* dried a-SiO<sub>2</sub> with strained, exposed Si atoms and 1.4 free OH groups per nm², C atom (bonded to 3 H and N; C-N 1.50 Å) of intact adsorbed Hf(NEtMe)4, at a coverage of 0.69/nm²: PBEsol ΔSCF on r2SCAN+rVV10 geometries (remark: its lab check passed, but had no case like this; one small patch, and a learned potential made the glass; the surface is metastable, as it has a lower form; at best metastable, as a reacted form is lower) E<sub>B</sub>(C 1s) (adsorbate-free surface E<sub>vac</sub> = 0, calibrated to one experimental line) 291.53 eV
* (-111)-oriented monoclinic HfO<sub>2</sub> after surface hydroxylation (2.3 × 10¹⁴ terminal and 2.3 × 10¹⁴ bridging OH groups/cm²), C atom (bonded to 3 H and Si; one of 3 alike) of intact adsorbed SiMe3(OMe), at a coverage of 0.76/nm²: HSE06 ΔSCF on r2SCAN+rVV10 geometries (remark: its lab check passed, but had no case like this; at best metastable, as a reacted form is lower) E<sub>B</sub>(C 1s) (adsorbate-free surface E<sub>vac</sub> = 0, calibrated to one experimental line) 289.90 eV
* InGaZnO<sub>4</sub> (amorphous, bare surface), C atom (bonded to 3 H and C; one of 2 alike) of intact adsorbed ZnEt2, at a coverage of 0.86/nm²: HSE06 ΔSCF on r2SCAN+rVV10 geometries (remark: its lab check passed, but had no case like this; one small patch, and a learned potential made the glass; at best metastable, as a reacted form is lower) E<sub>B</sub>(C 1s) (adsorbate-free surface E<sub>vac</sub> = 0, calibrated to one experimental line) 290.19 eV
* clean TiN(100) slab, C atom (bonded to 3 H and C; one of 2 alike) of intact adsorbed iPrOH, at a coverage of 0.86/nm²: PBEsol ΔSCF on r2SCAN+rVV10 geometries (remark: its lab check passed, but had no case like this; the hole is probably overscreened in this small cell) C 1s BE (vs. E<sub>F</sub>, one-point calibration to experiment) 286.23 eV
* gaseous tris(isopropylcyclopentadienyl)lanthanum (La(iPrCp)3), C atom (bonded to 3 H and C; the higher in binding energy of 2 such; one of 2 alike), isolated molecule: r2SCAN ΔSCF on r2SCAN+rVV10 geometries (remark: its lab check passed, but lacked some of these elements) E<sub>B</sub>(C 1s) (E<sub>vac</sub> = 0, calibrated to one experimental line) 290.34 eV, C 1s BE shift from C with 4 bonded H neighbors in CH<sub>4</sub> vapor -0.50 eV, initial-state C 1s chemical shift referenced to C bonded to 4 H atoms in the free CH<sub>4</sub> molecule 0.70 eV, final-state term of ΔBE(C 1s) vs. gas-phase CH<sub>4</sub> (reference C bonded to 4 H) -1.20 eV
* a-Al<sub>2</sub>O<sub>3</sub> (7.2 OH/nm²), C atom (bonded to H, 2 C and Ru; one of 5 alike) of intact adsorbed RuCpEt(CO)2, at a coverage of 0.90/nm²: PBEsol ΔSCF on r2SCAN+rVV10 geometries (remark: its lab check passed, but had no case like this; one small patch, and a learned potential made the glass; the surface is metastable, as it has a lower form) E<sub>B</sub>(C 1s) (adsorbate-free surface E<sub>vac</sub> = 0, calibrated to one experimental line) 290.36 eV
* adsorbate-free Ru(0001), C atom (bonded to 2 C and N, and to Ru of the surface; C-C 1.42 to 1.44 Å, C-N 1.42 Å, C-surface Ru 2.35 Å) of intact adsorbed benzotriazole, at a coverage of 0.99/nm²: r2SCAN ΔSCF on r2SCAN+rVV10 geometries (remark: its lab check passed, but had no case like this) C 1s BE (vs. E<sub>F</sub>, one-point calibration to experiment) 285.51 eV
* adsorbate-free Rh(111), C atom (bonded to 2 O and C) of intact adsorbed acetic acid, at a coverage of 1.01/nm²: PBEsol ΔSCF on r2SCAN+rVV10 geometries C 1s BE (vs. E<sub>F</sub>, one-point calibration to experiment) 287.57 eV
* clean C54-TiSi<sub>2</sub>(001), C atom (in C4H10N; bonded to 3 H and C, and to Ti of the surface) of reacted Ta(NtBu)(NEt2)3 (split into C12H29N3Ta (on Si and Ti) and C4H10N (on Si and Ti)), at a coverage of 0.64/nm²: PBEsol ΔSCF on r2SCAN+rVV10 geometries (remark: its lab check passed, but had no case like this; the thin slab distorts; the surface is metastable, as it has a lower form; other products may be lower) C 1s BE (vs. E<sub>F</sub>, one-point calibration to experiment) 285.25 eV
* gaseous tris(dimethylamino)silane (SiH(NMe2)3), C atom (bonded to 3 H and N; one of 6 alike), free gas-phase molecule: RPBE ΔSCF on r2SCAN+rVV10 geometries E<sub>B</sub>(C 1s) (E<sub>vac</sub> = 0, calibrated to one experimental line) 291.03 eV, C 1s BE shift from C with 4 bonded H neighbors in CH<sub>4</sub> vapor 0.19 eV
* Si(110), with one H on each top Si atom, C atom (in C2H5; bonded to 2 H and C, and to Si of the surface) of reacted C2H4 (turned into C2H5 (with H from the slab, on Si)), coverage 0.80 per nm²: HSE06 ΔSCF on r2SCAN+rVV10 geometries (remark: other products may be lower) E<sub>B</sub>(C 1s) (adsorbate-free surface E<sub>vac</sub> = 0, calibrated to one experimental line) 288.59 eV
* gaseous butane, C atom (bonded to 3 H and C; one of 2 alike), free gas-phase molecule: PBEsol ΔSCF on r2SCAN+rVV10 geometries E<sub>B</sub>(C 1s) (E<sub>vac</sub> = 0, calibrated to one experimental line) 290.51 eV, C 1s BE shift from C with 4 bonded H neighbors in CH<sub>4</sub> vapor -0.33 eV
* clean RuAl(110) slab, C atom (in C10H9Ru; bonded to H and 2 C, and to Ru of the surface) of reacted RuCp2 (split into C10H9Ru (on Al and Ru) and H (on Ru)), at a coverage of 1.00/nm²: PBEsol ΔSCF on r2SCAN+rVV10 geometries (remark: its lab check passed, but had no case like this; other products may be lower) C 1s BE (vs. E<sub>F</sub>, one-point calibration to experiment) 284.02 eV
* bare CoSi2(111), ending in a Si-Co-Si trilayer, C atom (bonded to H and 2 C, and to Si and Co of the surface) of intact adsorbed MgCp2, coverage 0.91 per nm²: PBEsol ΔSCF on r2SCAN+rVV10 geometries (remark: its lab check passed, but had no case like this; partly dissociated, with a bond stretched by over 18%) C 1s BE (vs. E<sub>F</sub>, one-point calibration to experiment) 284.68 eV
* clean AlN(10-10) slab, C atom (bonded to H and 2 C, and to Al of the surface) of intact adsorbed MgCp2, at a coverage of 1.08/nm²: PBEsol ΔSCF on r2SCAN+rVV10 geometries (remark: its lab check passed, but had no case like this; partly dissociated, with a bond stretched by over 18%) E<sub>B</sub>(C 1s) (adsorbate-free surface E<sub>vac</sub> = 0, calibrated to one experimental line) 289.72 eV
* β-Si<sub>3</sub>N<sub>4</sub>(0001) (6.0 NH<sub>2</sub>/nm², 6.0 NH/nm²), C atom (in C9H17HfN2; bonded to H, 2 C and Hf; one of 5 alike) of the adsorbed product of the step N-H* + HfCp(NMe2)3 → N-Hf(C5H5)(NMe2)2* + HNMe2, at a coverage of 0.67/nm²: r2SCAN ΔSCF on r2SCAN+rVV10 geometries (remark: its lab check passed, but had no case like this; the product may have lower forms) E<sub>B</sub>(C 1s) (adsorbate-free surface E<sub>vac</sub> = 0, calibrated to one experimental line) 288.98 eV
* bare Mo(110), C atom (in C8H10O2Ru; bonded to 2 H, C and Ru; one of 2 alike) of the adsorbed product of the step Ru(dmbd)(CO)3 → Ru(dmbd)(CO)2* + CO* (dmbd = 2,3-dimethylbutadiene), coverage 0.89 per nm²: r2SCAN ΔSCF on r2SCAN+rVV10 geometries (remark: its lab check passed, but had no case like this; the product may have lower forms) C 1s BE (vs. E<sub>F</sub>, one-point calibration to experiment) 283.58 eV
* Ir(111), with a quarter layer of O in fcc hollows (2×2), C atom (in CO; bonded to O, and to Ir of the surface) of reacted COS (split into CO (on Ir) and S (on Ir)), coverage 0.98 per nm²: PBEsol ΔSCF on r2SCAN+rVV10 geometries (remark: its lab check passed, but had no case like this; other products may be lower) C 1s BE (vs. E<sub>F</sub>, one-point calibration to experiment) 286.12 eV
* adsorbate-free Ta(110), C atom (in C8H10O2Ru; bonded to 2 H, C and Ru; one of 2 alike) of the adsorbed product of the step Ru(dmbd)(CO)3 → Ru(dmbd)(CO)2* + CO* (dmbd = 2,3-dimethylbutadiene), at a coverage of 0.81/nm²: PBEsol ΔSCF on r2SCAN+rVV10 geometries (remark: its lab check passed, but had no case like this; the product may have lower forms) C 1s BE (vs. E<sub>F</sub>, one-point calibration to experiment) 283.75 eV
* bare W(110), C atom (in C10H10Hf; bonded to H and 2 C, and to 2 W of the surface; one of 2 alike) of reacted HfCp2Me2 (split into C10H10Hf (on W) and 2 × CH3 (on W)), coverage 0.88 per nm²: PBEsol ΔSCF on r2SCAN+rVV10 geometries (remark: its lab check passed, but had no case like this; other products may be lower) C 1s BE (vs. E<sub>F</sub>, one-point calibration to experiment) 284.69 eV
* bare NiAl(110), C atom (bonded to 2 F, and to Ni of the surface) of intact adsorbed CF2, coverage 1.08 per nm²: PBEsol ΔSCF on r2SCAN+rVV10 geometries (remark: its lab check passed, but had no case like this; at best metastable, as a reacted form is lower) C 1s BE (vs. E<sub>F</sub>, one-point calibration to experiment) 287.24 eV
* adsorbate-free Co(0001), C atom (bonded to 2 H, O and C) of intact adsorbed EtOH, at a coverage of 1.19/nm²: PBEsol ΔSCF on r2SCAN+rVV10 geometries C 1s BE (vs. E<sub>F</sub>, one-point calibration to experiment) 286.42 eV
* gaseous bis(1-dimethylamino-2-propoxo)nickel (Ni(dmap)2), C atom (bonded to H, O and 2 C; one of 2 alike), free gas-phase molecule: RPBE ΔSCF on r2SCAN+rVV10 geometries (remark: its lab check passed, but lacked some of these elements) E<sub>B</sub>(C 1s) (E<sub>vac</sub> = 0, calibrated to one experimental line) 290.89 eV, C 1s BE shift from C with 4 bonded H neighbors in CH<sub>4</sub> vapor 0.05 eV
* gaseous bis(acetylacetonato)nickel (Ni(acac)2), C atom (bonded to 3 H and C; one of 4 alike), isolated molecule: r2SCAN ΔSCF on r2SCAN+rVV10 geometries (remark: its lab check passed, but lacked some of these elements) E<sub>B</sub>(C 1s) (E<sub>vac</sub> = 0, calibrated to one experimental line) 290.53 eV, C 1s BE shift from C with 4 bonded H neighbors in CH<sub>4</sub> vapor -0.31 eV, initial-state C 1s chemical shift referenced to C bonded to 4 H atoms in the free CH<sub>4</sub> molecule 0.60 eV, final-state term of ΔBE(C 1s) vs. gas-phase CH<sub>4</sub> (reference C bonded to 4 H) -0.91 eV